First-principles data

Calculations on Tc4Os3Al (Pmma, #51) with r²SCAN yield a ρ_calc of 14.52 g/cm^3, a ΔE vs. competing phases of 119 meV/atom, a cohesive energy of the solid of 6.73 eV atom⁻¹ and a DOS(EF) of 0.67 per eV per atom.